Computed values

Within DFT-LDA, AuInSn intermetallic (space group Cm) is found to have a lattice constant a of 15.36 Å, a lattice constant b of 4.613 Å, a lattice constant c of 6.508 Å, a density of 10.26 g/cm³, a mean distance to the nearest neighbour of 2.810 Å and a β of the conventional cell of 114.9 °.
Ga4As3P (space group Cm) (-3% biaxial strain in the (001) plane) was studied in GFN1-xTB (tight binding), where its energy relative to the unstrained cell equals 14.94 meV/atom and its mean in-plane stress, positive in tension equals -3.561 GPa.
iron cobalt nickel boride (Fe2CoNiB2) (space group Pma2) was studied in DFT (PBE), where its density of states within about 0.4 eV of the Fermi level equals 0.806 states/eV per atom, its spin polarisation near the Fermi level equals -35.60 % and its largest spin moment on one atom equals 2.045 μB.
Ti2W5 (space group Fmmm) (+0.75% uniaxial strain along [001]) was studied in PET-MAD-S 1.6 (machine-learned potential), where its volume equals 16.1 Å³ per atom.
Within DFT-LDA, Al2GaAs3 (space group Imm2) is found to have an energy of formation of -0.41 eV per atom.
Within revPBE, gallium aluminum phosphide (GaAlP2) (space group P3m1) is found to have a bulk modulus of 77 GPa.
Ta2CS (space group R-3m) (-3.6% biaxial strain in the (10-10) plane) was studied in DFT (PBE), where its density of states within about 0.2 eV of the Fermi level equals 0.333 states/eV per atom, its mean Fermi velocity equals 5.924 10⁵ m/s, its energy relative to the unstrained cell equals 48.02 meV/atom and its mean in-plane stress, positive in tension equals -15.91 GPa.
Within DFT (PBEsol), NbZrPbBaO6 (space group F-43m) is found to have a volume of 13.9 Å³ per atom.